Calculated properties

Al2SeSCl2 (Pm), ε_[010] = -1.2%, uniaxial by HSE06+D3 → calculated band gap 4.71 eV
MnFe2Pt2Co (P4/mmm) by AM05 → calculated band gap 0.00 eV